When an O atom (neighbours Ga at 1.82 Å (which has 4 O), Ga at 1.88 Å (5 O), Zn at 1.97 Å (5 O); 2.64 Å from the defect) at an O vacancy holding one H (charge -1; as H on metal; the missing O was bonded to 2 Ga and 1 Zn; nearest metals Ga at 1.7 Å, Zn at 2.0 Å, Ga at 2.5 Å, Zn at 3.0 Å and Ga at 3.1 Å) in amorphous ternary oxide containing gallium and zinc in a mole ratio of 2 to 1 is calculated with HSE06 ΔSCF on r²SCAN geometries (remark: not checked against measurements; a learned potential made the glass; metals trap two of the electrons; without the cell's charged background, about 0.2 eV higher per unit of positive charge), the core-level O 1s binding-energy shift (relative to its element's mean in the defect-free film) is -0.49 eV.
When F loss from SiF2CH3* to give SiFCH3* and F* on the Si-terminated (210) facet of HfSi (axis convention b < c < a) is calculated with harmonic transition-state theory on optB88-vdW//rev-vdW-DF2 (remark: the same calculation in rev-vdW-DF2 missed its lab check on barriers), the log10 of the forward rate constant in s⁻¹ (200 °C) is 10.8, the log10 of the forward rate constant in s⁻¹ (300 °C) is 11.2, the log10 of the forward rate constant in s⁻¹ (400 °C) is 11.5 and the log10 of the backward rate constant in s⁻¹ (300 °C, per site at unit coverages) is 9.3.